Simulation summary

BaLaSr₂Zn (Cmcm) was studied in vdW-DF3-opt1 (remark: doubtful: it includes the strain energy of another functional's geometry), where its energy of mixing from Ba2Sr2Zn and La2Sr2Zn in the I4/mmm structure equals 35.68 meV/atom. Ba₃LaSr₄Zn₂ (Amm2) was studied in vdW-DF-cx (remark: doubtful: it includes the strain energy of another functional's geometry), where its energy of mixing from Ba2Sr2Zn and La2Sr2Zn in the I4/mmm structure equals -40.32 meV/atom.